[r2SCAN] rhombohedral Ag3In2Sn3 (R-3m): formation enthalpy = 0.1 eV per atom
[HSE06] monoclinic Au3AlSbAs (P21/m) (remark: doubtful: it includes the strain energy of another functional's geometry): formation enthalpy = 0.0 eV per atom
[HSE06] Cu3AsSeS3 (Aem2) (remark: doubtful: it includes the strain energy of another functional's geometry): formation enthalpy = -0.3 eV per atom
[HSE06] HfZnGa (P63/mmc) (remark: doubtful: it includes the strain energy of another functional's geometry): formation enthalpy = -0.4 eV per atom
[HSE06] rhombohedral Ir3Si4 (R-3m) (remark: doubtful: it includes the strain energy of another functional's geometry): formation enthalpy = -0.6 eV per atom
[rMS-RPBEl] NaTbO2 (R-3m): formation enthalpy = -2.7 eV per atom
[LDA] trigonal InSbSe3 (P3m1) (remark: doubtful: it includes the strain energy of another functional's geometry): formation enthalpy = -0.4 eV per atom
[r²SCAN+rVV10] Ca2RuPtO6 (C2/m) (remark: doubtful: it includes the strain energy of another functional's geometry): formation enthalpy = -2.0 eV per atom